First-principles data

## NiPd2Sc3 [P4/mmm], -1% uniaxial strain along [110]
MACE-MPA-0 (machine-learned potential) results
frequency of the lowest Γ-point optical mode (negative values denote imaginary frequencies): 72.96 cm^-1

## CsCl-type AlRh, -1% uniaxial strain along [110]
DFT (r2SCAN) results
frequency of the lowest Γ-point optical mode (negative values denote imaginary frequencies): 283.6 cm^-1

## Sc4AlGa3 [Cm], at 5 GPa
PET-OMAD-S (machine-learned potential) results
cell volume per atom: 17.9 Å^3/atom

## PdTa2 [P4/nmm], at 2 GPa
MS-B86bl results
cell volume per atom: 16.6 Å^3/atom